First-principles data

According to PBEsol + non-self-consistent spin-orbit coupling on rescaled r2SCAN geometries, an isolated 0.41 nm thick (11-20) slab of hexagonal Ru (space group P63/mmc) (3-layer slab at 300 K, current in the [1-100] direction) (remark: not checked against measurements; functionals differ widely on its moments) has a ballistic-limit G/W of 5.36 G₀/nm, a ballistic conductance per unit cross-sectional area of 1.03 ×10¹⁵ S/m², a ballistic conductance per unit area relative to bulk of 0.730 and a σ/σ_bulk (same constant τ) of 0.318.
According to DFT (r2SCAN), a free-standing 0.61 nm thick (100) film of Al3Sc (space group Pm-3m) (3 atomic layers, both faces Al-terminated, with 6 F atoms/nm² adsorbed in an ordered layer on the top face, 300 K, current along [010]) (remark: not checked against measurements) has a ballistic-limit G/W of 5.25 G₀/nm, a ballistic conductance per unit cross-sectional area of 0.664 ×10¹⁵ S/m², a ballistic conductance per unit area relative to bulk of 1.14, a σ/σ_bulk (same constant τ) of 0.838 and a G_bal/G_bal,clean along the same crystal direction of 0.974.
According to PBEsol on rescaled r2SCAN geometries, an isolated 0.23 nm thick (111) slab of tetragonal AlTi (space group P4/mmm) (orientations relative to the four-atom cell axes, thickness of 1 atomic plane, conduction along [11-2] at 300 K) (remark: not checked against measurements) has a ballistic-limit G/W of 2.57 G₀/nm, a ballistic conductance per unit cross-sectional area of 0.865 ×10¹⁵ S/m², a ballistic conductance per unit area relative to bulk of 1.03, a σ/σ_bulk (same constant τ) of 1.12 and a majority-spin fraction of the ballistic conductance of 61 %.
At the RPBE on rescaled r2SCAN geometries level, an isolated 0.18 nm thick (111) slab of cubic Mo (space group Im-3m) (2-layer slab at 300 K, current in the [1-21] direction) (remark: not checked against measurements; gapped, so only thermal carriers conduct and the value is very unsure) shows a ballistic-limit G/W of 0.000 G₀/nm, a ballistic conductance per unit cross-sectional area of 0.000 ×10¹⁵ S/m², a ballistic conductance per unit area relative to bulk of 0.000 and a σ/σ_bulk (same constant τ) of 0.000.